DFT results

HSE06 run on ordered MgBe2S1.5Se1.5 in #156 finished: calculated lowest direct band-gap energy E_dir = 4.458 eV, hole effective mass (harmonic mean over directions) = 0.535 mₑ, Hill shear modulus = 35.26 GPa, isotropic Young's modulus in the Voigt–Reuss–Hill (VRH) scheme = 91.05 GPa, elastic stiffness c11 = 124.3 GPa, elastic stiffness c12 = 45.85 GPa